First-principles data

cubic perovskite CsGeI3 was studied in SCAN, where its CBM effective mass equals 0.08 mₑ.
dhcp Co was studied in DFT (PBEsol) (remark: without LO-TO splitting), where its maximum zone-center phonon frequency (no LO-TO splitting) equals 256 cm^-1.